{"formula": "InGaZnO4 (amorphous, quench rate = 3 K/ps)", "case": "O atom (bonded to 2 In, 1 Ga and 1 Zn; 3.08 Å from the defect) at an O vacancy holding two H (charge 0; as two H on metals; the missing O was bonded to 1 In, 1 Ga and 2 Zn; nearest metals Ga at 1.9 Å, Zn at 2.2 Å, In at 2.4 Å, Zn at 2.5 Å and Ga at 3.5 Å)", "xc": "r2SCAN", "remark": "such values missed their lab check; a learned potential made the glass", "¹⁷O quadrupolar coupling constant C_Q [MHz]": -2.37, "asymmetry η_Q of the quadrupole coupling tensor": 0.74}